{"compound": "Cu", "space_group": "Fm-3m", "system": "W-S pair (W on Cu's site and S on Cu's site), 108-site supercell, 4.55 Å apart, on lattice sites 4.37 Å apart, sharing 2 host neighbours", "method": "RPBE on rescaled r2SCAN geometries", "remark": "the same calculation in r2SCAN missed its lab check on indium's pairs in Cu and Ag; the interaction reaches far, so further shells and periodic images may matter", "pair binding energy (positive when binding is favorable) [eV]": 0.101}
{"compound": "cubic Al (aluminum)", "space_group": "Fm-3m, #225", "system": "Cu-O pair (Cu on Al's site and interstitial O), 108-site supercell, 4.43 Å apart, sharing 1 host neighbour, O beside 4 Al", "method": "PBEsol on rescaled r2SCAN geometries", "remark": "not checked against measurements; takes r2SCAN's k-mesh correction, which is too large for this functional; may not be converged with the k-mesh", "pair binding energy (positive when binding is favorable) [eV]": 0.030}